Computed values

Compound	Symmetry	System	Theory	Remark	Result
monoclinic Ga2O3	-	O-site N neighboring Ga-site Li, charge +2, spin 1/2, on the Ga site with 4 O at a mean 1.84 Å and the O site with 3 Ga at a mean 1.87 Å, about C1 symmetry, nucleus: O with 1 N at 1.34 Å, 1 Li at 1.88 Å and 1 Ga at 2.15 Å, 1.34 Å from the atom with the most spin	DFT-HSE06	-	p contribution to the site's PAW-sphere spin magnetisation 0.145 electrons
α-Al2O3	R-3c	C on Al's site next to Ga on Al's site, charge 0, spin 1/2, about C1 symmetry, nucleus: O with 1 C at 1.39 Å and 3 Al at 1.96 to 2.17 Å, 1.39 Å from the atom with the most spin	DFT-HSE06	this charge is never the stable one	p contribution to the site's PAW-sphere spin magnetisation 0.041 electrons
monoclinic ZrO2	P21/c	O vacancy defect neighboring Zr-site Sc, charge +2, spin 1/2, on the O site with 3 Zr at a mean 2.09 Å, about C1 symmetry, nucleus: O with 3 Zr at 2.05 to 2.22 Å, 2.59 Å from the atom with the most spin	DFT-HSE06	-	p contribution to the site's PAW-sphere spin magnetisation 0.076 electrons
BN	F-43m	B on N's site, charge +3, spin 1/2, about C1 symmetry, nucleus: N with 4 B at 1.48 to 1.58 Å, 2.69 Å from the atom with the most spin	DFT-HSE06	this charge is never the stable one	p contribution to the site's PAW-sphere spin magnetisation 0.021 electrons
alpha-quartz GeO2	P3121	Hf on Ge's site next to Si on Ge's site, charge +1, spin 1/2, about C1 symmetry, nucleus: O with 1 Si at 1.60 Å and 1 Ge at 1.76 Å, 2.53 Å from the atom with the most spin	DFT-HSE06	HSE06, which gave the structure, may spread the hole too far	p contribution to the site's PAW-sphere spin magnetisation 0.120 electrons
A-type La2O3	-	La-site Cr, charge -1, spin 2, about C1 symmetry, nucleus: O with 1 Cr at 2.00 Å and 3 La at 2.34 to 2.49 Å, 2.0 Å from the atom with the most spin, mean of 2 alike	DFT-HSE06	-	p contribution to the site's PAW-sphere spin magnetisation 0.005 electrons
wurtzite AlN	P63mc	Al-site Si neighboring Al-site Be, charge +1, spin 1/2, about Cs symmetry, nucleus: N with 4 Al at 1.89 Å, 2.89 Å from the atom with the most spin	DFT-HSE06	-	p contribution to the site's PAW-sphere spin magnetisation 0.033 electrons
β-Si3N4	-	Si-site Ge neighboring Si-site C, charge +1, spin 1/2, about C1 symmetry, nucleus: N with 2 Si at 1.73 to 1.74 Å and 1 Ge at 1.82 Å, 2.74 Å from the atom with the most spin	DFT-HSE06	-	p contribution to the site's PAW-sphere spin magnetisation 0.059 electrons
monoclinic HfO2	P21/c	Rh on Hf's site, charge +1, spin 1, about C1 symmetry, nucleus: O with 1 Rh at 2.14 Å and 3 Hf at 2.17 to 2.37 Å, 2.14 Å from the atom with the most spin	DFT-HSE06	-	p contribution to the site's PAW-sphere spin magnetisation 0.024 electrons
rutile TiO2	P42/mnm	Ga on Ti's site next to Ga on Ti's site, charge -1, spin 1/2, about C2 symmetry, nucleus: Ti with 6 O at 1.82 to 2.16 Å, 2.16 Å from the atom with the most spin	DFT-HSE06	this charge is never the stable one	p contribution to the site's PAW-sphere spin magnetisation -0.003 electrons; atomic d spin population ρd (PAW sphere) -0.017 electrons
bixbyite In2O3	Ia-3	Zn on In's site next to Zn on In's site, charge -1, spin 1/2, on the In site with 6 O at a mean 2.18 Å and the In site with 6 O at a mean 2.19 Å, about C1 symmetry, nucleus: O with 3 In at 2.15 to 2.21 Å and 1 Zn at 2.25 Å, 2.53 Å from the atom with the most spin	DFT-HSE06	this charge is never the stable one	p contribution to the site's PAW-sphere spin magnetisation 0.161 electrons
zincite (ZnO)	-	O-site N neighboring Zn-site Cu, charge +3, spin 1/2, about Cs symmetry, nucleus: O with 1 Cu at 1.81 Å and 3 Zn at 1.96 to 2.02 Å, 2.84 Å from the atom with the most spin, mean of 2 alike	DFT-HSE06	may be spin-contaminated	p contribution to the site's PAW-sphere spin magnetisation -0.039 electrons
HfZrO4	Pc	F on O's site next to Si on Hf's site, polar orthorhombic phase, Hf and Zr in alternate (001) planes, charge 0, spin 1/2, on the O site with 2 Hf and 1 Zr at a mean 2.11 Å, about C1 symmetry, nucleus: O with 1 Hf at 2.09 Å and 2 Zr at 2.09 to 2.17 Å, 2.53 Å from the atom with the most spin	DFT-HSE06	this charge is never the stable one	p contribution to the site's PAW-sphere spin magnetisation 0.019 electrons